Simulation summary

- low-density amorphous InGaZnO4 (5.24 g/cm³), In atom (bonded to 6 O at 2.11 to 2.40 Å), melt-quench model no. 1, without defects: DFT-r2SCAN (remark: such values missed their lab check, which had only other elements; a learned potential made the glass; the sign means little, as η is near 1) ¹¹⁵In C_Q -106 MHz, EFG tensor asymmetry 0.91